{"compound": "Mo₃S₂Se₄", "space_group": "Cm", "method": "r²SCAN+D3(BJ)", "hole mass (harmonic mean over directions) [m_e]": 0.833}
{"compound": "AgCd2InSe4", "space_group": "Cm", "method": "TASK", "remark": "doubtful", "hole mass (harmonic mean over directions) [m_e]": 0.423}